First-principles data

formula, space group, theory, E_f [eV atom⁻¹]
B5PAs3Sb, R3m, PET-OMat-S+D3(BJ) (machine-learned potential), 0.04
marcasite-type ruthenium dinitride, -, HSE06, 0.35
GaSc2C, P6_3/mmc, PBEsol, -0.57
Al2In2AsSb3, P3m1, PET-OMAD-S (machine-learned potential), -0.12